Computed values

Within HSE06-D3(BJ)//r²SCAN+rVV10 with a CCSD(T) cluster correction, the etch step (*O)3SiF + H2O(g) + H2O(g) → (*O)2SiF(OH) + *OH + H2O(g) (H2O breaking the Si-O back bond, with a second H2O as the proton's relay) on amorphous SiO2 with 4.1 OH per nm² (at the Si that starts bonded to F at 1.58, O at 1.60, O at 1.61 and O at 1.63 Å, whose 1.61 Å bond breaks, 1.45 nm² cell) (remark: r2SCAN+rVV10 missed its lab check on barriers; a higher saddle may lie on the way; one patch of a glass that a learned potential made; one site of one small amorphous model; other bonds change too; the reference surface relaxed to a lower form; the surface is metastable, as it has a lower form) is found to have an activation barrier (from the adsorbed state) of 1.10 eV, a transition-state energy (relative to the separated reactants) of -0.01 eV and a reverse barrier (from the adsorbed products) of 1.72 eV.

The etch step (*Si)2(*SiH)SiF + HF(g) → (*Si)2SiF2 + *SiH2 (HF breaking the Si-Si dimer bond) on Si(100)-(2×1), with one H on each dimer atom (1.18 nm² cell) was studied in RPBE//r²SCAN+rVV10 (remark: r2SCAN+rVV10 missed its lab check on barriers), where its activation barrier (from the adsorbed state) equals 1.48 eV, its transition-state energy (relative to the separated reactants) equals 1.42 eV and its reverse barrier equals 2.38 eV.